Computed values

compound; space group; case; theory; result
wurtzite AlN; P6₃mc; beryllium-for-aluminum substitution next to a germanium-for-aluminum substitution; HSE06; "magnetic moment (q = +1) 1 μB; magnetic moment (q = 0) 0 μB; magnetic moment (q = -2) 0 μB"
HfZrO4; Pc; Ga on Hf's site next to Ta on Hf's site, an ordered alloy; HSE06; "magnetic moment (q = +1) 1 μB; magnetic moment (q = 0) 0 μB; magnetic moment (q = -1) 1 μB; magnetic moment (q = -2) 0 μB"